Calculated properties

At the optB88-vdW//rev-vdW-DF2 level, C2H2_ad → CHC_ad + H_ad on PtSi (011) (Si-terminated, axes b < a < c) (remark: the same calculation in rev-vdW-DF2 missed its lab check) shows an activation barrier relative to the adsorbed reactant of 2.21 eV and a transition-state energy relative to the gas-phase reactant of -0.04 eV.